Computed values

Mn3Si in Fm-3m was studied in PBEsol+DMFT, where its largest lasting moment of a d shell in the paramagnet equals 2.225 μB and its largest instantaneous moment of a d shell equals 2.699 μB.
Within BEEF-vdW, YLu3Ni16Cd4 in P-43m is found to have a volume of 15 Å³ per atom.
Within HISS, the (101) surface of tetragonal scheelite BiVO4 in I41/a (9.3 Å film) is found to have an ionization potential of 7.4 eV.
Within HSE06, a phosphorus-for-silicon substitution (P_Si) (site 5 of 7) in ordered Ge0.0625Si0.9375 in R3 (1 of 30 replaced) (remark: doubtful: it includes the strain energy of another functional's geometry) is found to have a substitution energy of 0.0 eV.